solid Cr(hmds)2(tmeda), molecular crystal, space group C2/c, 4 formula units per primitive cell / rev-vdW-DF2 / d_avg(Cr–N): 2.151 Å / min. intermol. H-H dist.: 2.17 Å / closest intermolecular C···H contact: 2.79 Å / min. intermol. C-C dist.: 3.59 Å